Task: estimate the PBEsol+DMFT result for intermetallic MnNi2Zn (R-3m, No. 166) (remark: not the ground state).
Answer: largest lasting magnetic moment of any d shell in the paramagnetic regime 3.512 Bohr magnetons and maximum instantaneous local moment of a d shell 3.658 Bohr magnetons

Task: estimate the PBEsol+DMFT result for the cesium gold rhodium chloride Cs2AuRhCl6 (Fm-3m, No. 225).
Answer: largest lasting magnetic moment of any d shell in the paramagnetic regime 0.000 Bohr magnetons and maximum instantaneous local moment of a d shell 1.121 Bohr magnetons